| crystal | space group | case | theory | remark | result |
|---|---|---|---|---|---|
| amorphous SiO₂ with 4.1×10¹⁴ OH/cm² | - | reaction [CH3O3S]* + Hf(NMe2)4 → NMe2* + [CH3O3S]Hf(NMe2)3 (Hf(NMe2)4 = tetrakis(dimethylamido)hafnium) at a full inhibitor layer of methanesulfonic acid (bound by MeSO3H + OH* → CH3SO3* + H2O; 3.4 per nm²), 1.45 nm² cell | optB88-vdW//r2SCAN+rVV10 | not checked against measurements; one patch of a glass that a learned potential made; the separated products may be too high; the slab has a lower form | E(separated products) − E(separated reactants) -0.53 eV |
| amorphous 1:3:6 indium-gallium-zinc oxide | - | O atom (bonded to 1 In, 1 Ga and 2 Zn; 3.56 Å from the defect) at an O vacancy (charge +2; the missing O was bonded to 2 Ga and 1 Zn; nearest metals Ga at 1.8 Å, Zn at 2.0 Å, Ga at 2.7 Å, Zn at 3.0 Å and Zn at 3.5 Å) | DFT (r2SCAN) | not checked against measurements; a learned potential made the glass; includes a lasting rearrangement of the glass; without the cell's charged background, about 0.2 eV higher per unit of positive charge; with the core hole its sign may differ | initial-state chemical shift of the O 1s binding energy from its mean in the defect-free film 0.08 eV; initial-state O 1s core-level binding energy shift relative to the same atom in the defect-free structure -0.21 eV |
| gas-phase ion-pair dissociation e⁻ + SbOF₂ → SbF₂⁺ + O⁻ + e⁻ | - | - | r2SCAN-D4//ωB97X-D3(BJ) | not checked against measurements | reaction threshold energy from thermochemistry at 0 K 10.55 eV |
| amorphous In-Ga-Zn oxide (In:Ga:Zn = 5:1:6) | - | O atom (bonded to 2 In and 2 Zn; 3.38 Å from the defect) at an O vacancy holding two H (charge 0; as two H on metals; the missing O was bonded to 1 In, 1 Ga and 1 Zn; nearest metals Zn at 1.9 Å, Ga at 1.9 Å, In at 2.3 Å, Zn at 3.4 Å and Zn at 3.5 Å) | HSE06 on r2SCAN geometries | such values missed their lab check; a learned potential made the glass; the sign means little, as η is near 1 | ¹⁷O quadrupolar coupling constant C_Q 3.58 MHz |
| oxygen vacancy in amorphous In–Ga–Zn–O (In:Ga:Zn = 2:1:1) | - | 171-atom sample no. 4, Fermi level at the conduction band minimum, against ½O2 | hybrid DFT (HSE06) | a learned potential made the glass; not checked against measurements | E_form (q = 0, most stable site) 2.47 eV |
| reaction Rh(C2H4)2(Cp)* → Rh(C2H4)(Cp)* + C2H4* on Rh(111) precovered with 1.3 (Cp) per nm² | - | 1.57 nm² cell | harmonic transition-state theory on optB88-vdW//rev-vdW-DF2 | the same calculation in rev-vdW-DF2 missed its lab check on clean surfaces' barriers; any barrier to entering the layer is left out; may be too fast, as any rise to the separated fragments isn't counted | log10 γ (reaction probability per gas-phase collision with the surface, no blocking by the layer, 300 °C) -0.8 |
| monoclinic ZrO2 | P21/c | Al on Zr's site next to a vacancy of O, in its lowest form at each charge | hybrid DFT (HSE06) | not checked against measurements | (+1/0) donor level above the valence band 4.26 eV; rate of change with pressure of ET − EV for the (+1/0) level 2 meV/GPa; pressure coefficient of the energy separation from the (+1/0) level up to the CBM -6 meV/GPa |
| single gas-phase pair of neutral Be and Na atoms | - | lowest electronic state found, head-on collision, by centre-of-mass energy | scalar-relativistic Hartree-Fock | not checked against measurements | classical turning point at 1000 eV 0.2092 Å; classical turning point at 3000 eV 0.1114 Å |
| CuAl | C2/m | antisite disorder, long-range order parameter 0.76, where 1 is ordered and 0 random, atoms at rest, averaged over directions | LDA + Kubo-Greenwood on PBEsol geometries | not checked against measurements | residual resistivity ρ0 24.0 μΩ-cm |
| OH-covered Cu₂O(100) (5.6 bridging OH per nm²), a model for native Cu oxide | - | reaction OH* + BuPO3H2 → O2P(OH)Bu* + H2O (BuPO3H2 = butylphosphonic acid), 1.43 nm² cell | r2SCAN+rVV10 | this method missed its lab check on barriers | Ea from the adsorbed state 0.50 eV; apparent barrier (transition state vs. separated reactants) -1.17 eV |
| SiF2CH3 adsorbed on Ni/Si-terminated NiSi(010) (axes b < a < c) | - | - | rev-vdW-DF2 | - | net charge of the adsorbed species by Bader analysis -0.11 e; work function shift on adsorption at 1 adsorbate per 1.16 nm² -0.10 eV; ω_max of the adsorbate (harmonic) 3028 cm^-1 |
| substrate-free Hf₀.₅Zr₀.₅O₂ film with a thickness of 2 cation layers, cut parallel to the (010) plane of the polar Pca21 crystal | - | polar axis c, Hf and Zr in alternate planes, in-plane lattice relaxed, with areas as cut, bare | one-shot HSE06 on r2SCAN+rVV10 orbitals and geometries | not checked against measurements | parent bulk phase energy with the monoclinic (P21/c) bulk set to zero 66.1 meV per cation |